Q: What does DFT-HSE06 give for Bi on Te's site in alpha-As2Te3 (space group C2/m) (on the 4i site with 3 As neighbours at a mean 2.80 Å) (remark: this charge state isn't settled)?
A: The nearest-neighbour Bi–As distance, charge state +1 is 2.82 angstrom, the bismuth displacement from the lattice site in the +1 charge state is 0.92 angstrom, the nearest-neighbour Bi–As distance, charge state -1 is 2.83 angstrom and the bismuth displacement from the lattice site in the -1 charge state is 0.39 angstrom.